First-principles data

1. AuAg9In2 (Cmmm), -0.8% uniaxial strain along [100]: GGA-PBEsol cell volume per atom 17.3 Å³ per atom
2. YInAlGaO6 (R3, no. 146), biaxial ε_∥ = +1%, (0001) plane: r2SCAN+D3(BJ)-ATM cell volume per atom 10.7 Å³ per atom